DFT results

Formula, Symmetry, System, Method, Displacement of the B atom from the lattice site (charge +1) [Å]
β-Ga2O3, C2/m, "B_Ga defect, 4i lattice site, nearest-neighbour shell of 4 O atoms, mean separation 1.85 Å", DD-RSH-CAM, 0.67